DFT results

r2SCAN meta-GGA gives Hf on the Ta site (Hf(Ta)) in Ta2C (tantalum hemicarbide) [P-3m1, #164] (Δμi ≤ 0 and vacancy E_f ≥ 0 as the only bounds on the rich limits, no limits from other compounds) (remark: not checked against measurements) a dissolution energy of Hf from bulk Hf (Ta-rich) of -0.09 eV and a dissolution energy of Hf from bulk Hf (C-rich) of -1.19 eV.